DFT results

ordered Sn0.25Si0.25Ge0.5 (P3m1) (+1.6% biaxial strain in the (0001) plane) was studied in GFN1-xTB (tight binding), where its E_strained − E_unstrained equals 4.670 meV atom⁻¹ and its average in-plane stress (tensile positive) equals 1.786 GPa. Within r2SCAN meta-GGA, Ge11Si (Cm) (remark: doubtful) is found to have an electron effective mass m* of 0.10 m_0. FePtPdNi (Pmmm) (-3.6% biaxial strain in the (010) plane) was studied in WC, where its density of electronic states g(E) within roughly 0.2 eV on either side of the Fermi level equals 0.929 states/eV per atom, its average Fermi velocity equals 3.020 10⁵ m/s, its electron spin polarization in an energy window around EF equals -53.43 % and its maximum local spin moment equals 3.177 μ_B. Ti12In2TlSn (P-6m2) (+2.25% uniaxial strain along [0001], other dimensions held) was studied in r²SCAN+SOC, where its theoretical bandgap equals 0.00 eV.